LAK on r2SCAN geometries predicts that an O atom (bonded to 1 Ga and 2 Zn; to 2 Ga and 2 Zn without the defect; 3.92 Å from the defect) at an O vacancy holding one H (charge -1; as H on metal; the missing O was bonded to 1 In, 2 Ga and 1 Zn; nearest metals Ga at 1.8 Å, Ga at 2.1 Å, In at 2.3 Å, Zn at 2.4 Å and In at 3.7 Å) in amorphous InGaZnO4 (remark: such values missed their lab check; a learned potential made the glass; metals trap two of the electrons, and in HSE06 such forms are almost never as stable as charge +1) has a ¹⁷O quadrupolar coupling constant C_Q of 3.52 MHz.